When LiBaCuGe (P21/m) is calculated with DFT-PBE, the heat of formation is -0.34 eV/atom.

When TiNi12Si3 (Im-3m) is calculated with DFT-r2SCAN, the heat of formation is -0.43 eV/atom.

When Mg₂HfNi₂ (I4mm, No. 107) is calculated with DFT-r2SCAN, the heat of formation is -0.25 eV/atom.

We ran DFT-r2SCAN on TaPtAl (F-43m) and found that its heat of formation is -0.78 eV/atom.

When ScCu3ZnIn (R3m) is calculated with DFT-r2SCAN, the heat of formation is -0.26 eV/atom.

When AcPdGaSi₂ (I4mm, No. 107) is calculated with DFT-r2SCAN, the heat of formation is -0.69 eV/atom.

We ran r2SCAN+D4 on Li3BiO3 (P-3) and found that its heat of formation is -1.75 eV/atom.

When CsLaBe₄N₄ (P4/mbm, No. 127) is calculated with r2SCAN+rVV10, the heat of formation is -1.17 eV/atom.

When La₂Ir₃Al (R-3m, No. 166) is calculated with DFT-PBE, the heat of formation is -0.79 eV/atom.

We ran DFT-r2SCAN on Ti₃Rh₉Pt₆H₂ (C222, No. 21) and found that its heat of formation is -0.49 eV/atom.

We ran r2SCAN+D4 on YCBr (C2/m, No. 12) and found that its heat of formation is -1.30 eV/atom.

When thallium tin trichloride (Pnma, No. 62) is calculated with r2SCAN+rVV10, the heat of formation is -1.20 eV/atom.

We ran r2SCAN+rVV10 on Rb2PdBr4 (I4/mmm) and found that its heat of formation is -1.33 eV/atom.

We ran DFT-r2SCAN on Li₂CdCl₄ (Imma, No. 74) and found that its heat of formation is -1.77 eV/atom.

When C15 lanthanum dialuminide is calculated with DFT-r2SCAN, the heat of formation is -0.54 eV/atom. Experimentally, it has a formation enthalpy of -36 kcal/mol (298 K).

When YbAu₂ (I4/mmm, No. 139) is calculated with r2SCAN+rVV10, the heat of formation is -0.82 eV/atom.

We ran DFT-r2SCAN on KLiSiF6 (F-43m) and found that its heat of formation is -3.37 eV/atom.

We ran r2SCAN+rVV10 on Rb₂PbTe₂ (Pnma, No. 62) and found that its heat of formation is -0.88 eV/atom.

We ran DFT-r2SCAN on Pd3Ag2S (P4132) and found that its heat of formation is -0.23 eV/atom.

We ran rev-vdW-DF2 on WO2I2 (I4/mmm) and found that its heat of formation is -1.32 eV/atom.

When NaZr₂Cd₂C (P-3m1, No. 164) is calculated with DFT-r2SCAN, the heat of formation is -0.42 eV/atom.

When CsCd4P3 (P4/mmm) is calculated with r2SCAN+rVV10, the heat of formation is -0.29 eV/atom.

We ran HSE06+D3 on Y₂O₂BrCl (P4mm, No. 99) and found that its heat of formation is -3.29 eV/atom.

When CaPd₃ (P6₃/mmc, No. 194) is calculated with DFT-r2SCAN, the heat of formation is -0.48 eV/atom.